compound & space group & system & method & remark & result \\
\hline
wurtzite AlN & P63mc & O on N's site next to a vacancy of Al, charge -2 & r2SCAN meta-GGA & such values missed their lab check, which had only other elements & initial-state E$_B$(defective) − E$_B$(pristine) for Al 2p, averaged over 3 atoms 2.3 Å from the defect center -0.41 eV; initial-state E$_B$(defective) − E$_B$(pristine) for Al 2p, averaged over 2 atoms 3.2 Å from the defect center -1.32 eV; initial-state E$_B$(defective) − E$_B$(pristine) for Al 2p, averaged over 2 atoms 3.3 Å from the defect center -1.37 eV; initial-state E$_B$(defective) − E$_B$(pristine) for Al 2p, averaged over 2 atoms 3.7 Å from the defect center -1.23 eV; initial-state E$_B$(defective) − E$_B$(pristine) for Al 2p, averaged over 2 atoms 4.0 Å from the defect center -1.37 eV \\
Ge at the bcc-Mo Σ17 (530)[001] symmetric tilt grain boundary & - & Mo-site substitution, d = 1.9 Å from the GB plane, GB area per solute 0.87 nm² & r2SCAN meta-GGA & this method missed its lab check & segregation energy relative to a substitutional site in bulk Mo (negative = favorable segregation) -0.33 eV \\
polar orthorhombic (Pca21) HfO$_2$ with Si on 6.25% of the cation sites & - & on a (111) polar-phase template at +2% epitaxial strain, in its own energetically favored orientation, one Hf$_{30}$Si$_2$O$_{64}$ quasirandom configuration & r²SCAN+rVV10 & the best-oriented polar phase is strongly distorted & CN_eff(Si) 5.0; mean bond distance of Si to its bonded neighbours 1.783 Å; CN_eff(Hf) 6.3; mean bond distance of Hf to its bonded neighbours 2.116 Å; CN_eff(O) 3.0; mean bond distance of O to its bonded neighbours 2.079 Å \\
breaking of the silicon-silicon bond in SiH$_2$(SiH$_3$)-SiH$_3$ (a molecular model of silicon) by the HF$_2$⁻ ion in water & - & microsolvated by 3 extra waters, 1 mol/L etchant, associative route & ωB97M-V/C-PCM//B3LYP-D4 & this method missed its lab check & relative Gibbs energy of the post-reaction complex (25 °C, separated reactants as zero) -58.7 kJ/mol \\
single W adatom on free-standing monolayer h-BN with an H-terminated six-atom ring vacancy (6 rim atoms, one H each) & - & at its final position after adsorption & r²SCAN+rVV10 & this method missed its lab check & absolute out-of-plane displacement from the sheet mid-plane 2.23 Å \\
amorphous In-Ga oxide (In:Ga = 3:1) & - & In atom (neighbours O at 2.06, 2.09, 2.09 and 2.10 Å; nearest metal Ga at 3.18 Å; 2.3 Å from the defect) at an O vacancy (charge +1; the missing O was bonded to 4 In; nearest metals In at 2.0 Å, In at 2.3 Å, In at 2.6 Å, In at 3.4 Å and In at 3.9 Å) & LAK on r²SCAN geometries & not checked against measurements; a learned potential made the glass; it may ionize in a larger cell; the isotropic part lacks core polarization; this form is never the stable one in HSE06 & isotropic ¹¹⁵In HFCC 496 MHz; smallest-magnitude eigenvalue of the In-115 hyperfine matrix 475 MHz; second-strongest principal hyperfine coupling to the indium-115 nucleus 477 MHz; principal value of A(¹¹⁵In) with the largest magnitude 538 MHz \\
polar orthorhombic ZrO$_2$ (space group 29) with cation-site Y at 6.25% and compensating O vacancies on 1.56% of the O sublattice & - & (001) film, biaxial strain ε = 0%, one quasi-random cation arrangement in a Zr$_{30}$Y$_2$O$_{63}$ cell & DFT-LDA & not checked against measurements & cell parameter a 5.220 Å; lattice constant b 5.032 Å; lattice constant c 5.060 Å \\
amorphous In-Ga-Zn oxide (In:Ga:Zn = 1:1:2) & - & O atom (bonded to 1 In, 1 Ga and 2 Zn at 1.81 to 2.19 Å), defect-free, quenched sample 1 & r²SCAN with semicore states & such values missed their lab check; a learned potential made the glass & oxygen-17 quadrupolar coupling C_Q -2.19 MHz \\
Ni(iPr-amd)2 adsorbed on Ni/Si-terminated NiSi(111) precovered with 2.6 H per nm² & - & 1.54 nm² cell, iPr-amd: N,N'-diisopropylacetamidinate & r²SCAN+rVV10//rev-vdW-DF2 & the same calculation in rev-vdW-DF2 missed its lab check on clean surfaces; the surface itself rearranges; the layer rearranges into a higher form than its reference, and a lower one may exist & E$_{ad}$ (negative = bound) -3.13 eV \\
p(2×2)-O/Ir(111) (0.25 ML, fcc hollow) & - & C atom (bonded to 3 H and C; one of 2 alike) of intact adsorbed acetone, surface concentration Γ = 0.98 nm⁻² & RPBE ΔSCF on r²SCAN+rVV10 geometries & - & binding energy of the C 1s photoemission line (zero at the Fermi level, calibrated using one measured line) 284.75 eV \\
a single Au adatom on Si(100)-(2×1), with one Cl on each dimer atom & - & - & transition-state theory on r²SCAN+rVV10 & this method missed its lab check on barriers; it lies within the top layers, so is no ordinary adatom; only a scale, as the barrier is under 3 kT & per-path rate constant for hopping in the lowest-barrier direction at 100 °C 5.5e+10 s⁻¹; per-path rate constant for hopping in the lowest-barrier direction at 250 °C 1.1e+11 s⁻¹; per-path rate constant for hopping in the lowest-barrier direction at 400 °C 1.7e+11 s⁻¹ \\
Ti at the Σ13 (510)[001] symmetric tilt grain boundary in fcc Cu & - & Cu-site substitution, d = 3.5 Å from the GB plane, GB area per solute 0.98 nm² & r2SCAN meta-GGA & this method missed its lab check & segregation energy relative to a substitutional site in bulk Cu (negative = favorable segregation) -0.15 eV \\
gas-phase reaction Ru(EtCp)(dmpd) + HF → Ru(EtCp)F + Hdmpd & - & dmpd: 2,4-dimethylpentadienyl & r²SCAN-D4//PBE0-D3(BJ) & not checked against measurements; the saddle lies below the separated products; the barrier from the reactants' complex may be much higher & one-step activation enthalpy at 298 K relative to the separated reactants 42.4 kJ/mol \\
4H-SiC & P6$_3$mc, no. 186 & As$_\text{Si}$–Vac$_\text{C}$ pair, hexagonal-site C plus hexagonal-site Si, spin moment 1 μB at q = +2, 0 μB at q = +1 & r2SCAN meta-GGA & this method missed its lab check & charge-state transition level (+2/+1) referenced to the VBM 0.53 eV; charge-state transition level (+2/+1) under the CBM 2.07 eV \\
isolated neutral B–Si atom pair & - & lowest state found, referenced to the free atoms & scalar-relativistic LDA & not checked against measurements & interatomic potential at 0.07 Å 9130.9 eV; interatomic potential at 0.1 Å 5432.2 eV; interatomic potential at 0.125 Å 3817.4 eV; interatomic potential at 0.15 Å 2818.7 eV; interatomic potential at 0.2 Å 1712.0 eV; interatomic potential at 0.25 Å 1141.0 eV \\
an O vacancy near the interface of Si2N2O on Si(001) & - & 2.8 Å into the amorphous Si2N2O from interface 2, at a site bonded to 2 Si, Fermi level at the VBM of Si, against O2 molecules & HISS & one site in one model; not checked against measurements & ΔH$_f$ (q = +2) 5.18 eV; ΔH$_f$ (q = +1) 5.91 eV; ΔH$_f$ (q = 0) 6.14 eV \\
monoclinic hafnium zirconium oxide HfZrO$_4$ & Pc, no. 7 & Cu$_\text{Hf}$ center, polar orthorhombic polymorph, (001) planes occupied alternately by hafnium and zirconium, defect with net charge 0, electron spin 3/2 and symmetry close to C1 & r²SCAN on HSE06 geometries & a lower, rearranged state exists & total spin population on the Cu atoms 0.97 electrons; total spin population on the Hf atoms -0.01 electrons; total spin population on the O atoms 2.05 electrons; total spin population on the Zr atoms -0.01 electrons \\
amorphous phase of In-Ga-Zn-O with 1:2:1 cation stoichiometry & - & 99 O atoms, pristine structure from quench run 4 & LAK on r²SCAN geometries & such values missed their lab check; a learned potential made the glass & absolute oxygen-17 quadrupolar coupling C_Q averaged over all oxygen atoms 4.07 MHz; mean oxygen-17 quadrupolar coupling magnitude C_Q for the 65 atoms with 3 metal nearest neighbours 4.83 MHz; mean oxygen-17 quadrupolar coupling magnitude C_Q for the 33 atoms with 4 metal nearest neighbours 2.51 MHz \\
aluminum arsenide AlAs & - & P$_\text{i}$ center & HSE06 hybrid DFT & - & distance between P and its nearest neighbor Al in the -1 charge state 2.23 Å \\
gaseous SiH2(OH) & - & name: dihydrido(hydroxo)silicon & r²SCAN-D4//ωB97X-D3(BJ) & not checked against measurements & IP_vert 8.45 eV; adiabatic ionisation energy 7.47 eV; vertical electron affinity (VEA) 0.38 eV; adiabatic EA 1.00 eV; anion vertical detachment energy 1.70 eV \\
amorphous InGaZnO4 & - & O atom (bonded to 1 In and 2 Zn; 3.13 Å from the defect) at an O vacancy (charge +2; the missing O was bonded to 3 In and 1 Ga; nearest metals In at 2.2 Å, Ga at 2.2 Å, In at 2.4 Å, In at 2.9 Å and Zn at 3.5 Å) & LAK on r²SCAN geometries & such values missed their lab check; a learned potential made the glass & oxygen-17 quadrupolar coupling C_Q -3.01 MHz \\
180°-twisted HfSe$_2$ bilayer with AbC CbA stacking & - & biaxial strain ε = +4%, site order: bottom to top, uppercase = anion & optB86b-vdW & not checked against measurements; sensitive to the choice of valence shells & total energy relative to the AbC AcB stacking 70.73 meV per unit cell; vdW gap d$_{vdW}$ (atomic plane to atomic plane) 3.661 Å \\
β-Si3N4 & P63/m & interstitial Al, charge +3, no free-carrier scattering, averaged over directions & PBEsol (partly with r²SCAN force constants) + T-matrix and Boltzmann transport & the same calculation in r2SCAN missed its lab check on dopants that give free carriers; the defect's scattering is probably a little low; this method makes the pure crystal's conductivity far too high & lattice thermal conductivity κ$_L$ (300 K, 1e17 defects/cm³) 163 W/(m·K); phononic thermal conductivity at 300 K with 1 × 10¹⁸ defects per cubic centimeter 161 W/(m·K); k$_L$ (300 K, defect conc. 1e19 cm⁻³) 146 W/(m·K); lattice thermal conductivity (LTC) with 1 × 10^20 defects/cm^3 at T = 300 K 93.6 W/(m·K); lattice part of the thermal conductivity at 300 K with 1 × 10²¹ defects per cm³ 37.8 W/(m·K) \\
clean TiN(100) vs. amorphous Si$_3$N$_4$ (4.3 NH$_2$/nm², 4.3 NH/nm²) & - & initial uptake of tricarbonyl(trimethylenemethane)ruthenium after the inhibitor methanethiol (100 Pa; a layer with a one-molecule gap in each cell wherever it stays), 10 Pa precursor partial pressure & transition-state theory on r²SCAN+rVV10 (no better than guessing on published processes) & this method missed its lab check on sticking probabilities; first steps on ideal surfaces, not a film's selectivity; one patch of a glass that a learned potential made; the limits are for a further step that takes 1 s or no time; the slab has a lower form; this approach missed its lab check on selectivity; uptake on TiN(100) is rough & lower bound of log10 of the TiN(100)-to-Si$_3$N$_4$ uptake-rate ratio at 150 °C -14.6; lower bound of log10 of the TiN(100)-to-Si$_3$N$_4$ uptake-rate ratio at 250 °C -12.2; lower bound of log10 of the TiN(100)-to-Si$_3$N$_4$ uptake-rate ratio at 350 °C -10.5; upper bound of the log10 uptake-rate ratio of TiN(100) to Si$_3$N$_4$ at 150 °C -10.6; upper bound of the log10 uptake-rate ratio of TiN(100) to Si$_3$N$_4$ at 250 °C -7.2; upper bound of the log10 uptake-rate ratio of TiN(100) to Si$_3$N$_4$ at 350 °C -6.4 \\
gaseous HfOI⁺ & - & singlet, cation of: iodooxohafnium & ωB97X-D3(BJ) & - & mode 1 harmonic frequency (3 modes sorted low to high) 163 cm-1; mode 2 harmonic frequency (3 modes sorted low to high) 255 cm-1; mode 3 harmonic frequency (3 modes sorted low to high) 1034 cm-1 \\
near-interface Si_C defect in SiO$_2$/4H-SiC(11$\bar{2}$0) & - & 2.0 Å into the 4H-SiC from interface 2, at a site bonded to 4 Si, Fermi level at the VBM of 4H-SiC, against Si and graphite & r2SCAN meta-GGA & one site in one model; not checked against measurements & ΔH$_f$ (q = +1) 2.39 eV; ΔH$_f$ (q = 0) 2.61 eV; ΔH$_f$ (q = -1) 5.38 eV \\
wurtzite GaN with 8.33% Zn and 8.33% Ti on the cation sublattice & - & (0001) film, biaxial strain ε = 0%, one quasi-random cation arrangement in a Ga$_{40}$Zn$_4$Ti$_4$N$_{48}$ cell & r²SCAN+rVV10 & - & mean Born effective charge of Ga, ⊥ c 2.69 e; mean transverse (Born) effective charge Z*$_T$ of Ga for displacement and polarization along c 2.82 e; mean Born effective charge of Zn, ⊥ c 1.89 e; mean transverse (Born) effective charge Z*$_T$ of Zn for displacement and polarization along c 2.14 e; mean Born effective charge of Ti, ⊥ c 3.47 e; mean transverse (Born) effective charge Z*$_T$ of Ti for displacement and polarization along c 4.05 e \\
gas-phase reaction ZrCp2Me2 → ZrCp2Me + Me & - & - & PBE0-D3(BJ) & - & reactant Zr-C distance to the leaving group 2.269 Å; total Wiberg-Mayer bond index to the leaving ligand 0.82; inverse compliance constant of the breaking bond 160 N/m; net charge on the dissociating ligand in the undissociated reactant from Bader analysis -0.55 e; unrelaxed electronic dissociation energy 323 kJ/mol \\
an O vacancy with added 2 H near the interface of amorphous HfO2 on amorphous In3GaZn2O8 & - & 0.5 Å into the amorphous In3GaZn2O8 from interface 2 & r2SCAN meta-GGA & one site in one model; the defect moves or rebonds away from this site; a lower structure may be missing; the passivant doesn't stay bonded at the defect; its depth differs with its charge; not checked against measurements & total detachment energy of 2 H to free atoms, Fermi level at the valence band edge of amorphous In$_3$GaZn$_2$O$_8$ 7.18 eV; E$_{bind}$(2 H) referenced to free atoms, positive for binding, at E$_F$ = midgap of a-In$_3$GaZn$_2$O$_8$ 6.00 eV; −ΔE for the capture of 2 free H atoms, E$_F$ at the CBM of a-In$_3$GaZn$_2$O$_8$ 4.82 eV \\
Ti(N(CH3)2)2(NH2)Cl adsorbed on N/Ti-terminated TiN(100) & - & - & r²SCAN+rVV10//rev-vdW-DF2 & the same calculation in rev-vdW-DF2 missed its lab check & formation energy relative to Ti(s), CH$_4$(g), NH$_3$(g), HCl(g) and H$_2$(g) -2.68 eV \\
electron-induced heterolytic cleavage WOBr3 → WBr3⁺ + O⁻ in the gas phase & - & - & ωB97M-V//ωB97X-D3(BJ) & not checked against measurements; a ground state's spin is unsure & thermochemical onset at 0 K 13.53 eV \\
a-SiO$_2$ terminated by OH at an areal density of 4.1 nm⁻² & - & band of the O-H stretch of hydrogen-bonded OH bonded to Si (one mode per cell) at the reacting site after the step O-H* + HfCl4 → O-HfCl3* + HCl, slab model with a cell area of 1.5 nm² & rev-vdW-DF2 & such values missed their lab check in r2SCAN+rVV10; one small patch, and a learned potential made the glass; the product may have lower forms & harmonic frequency 3368 cm-1 \\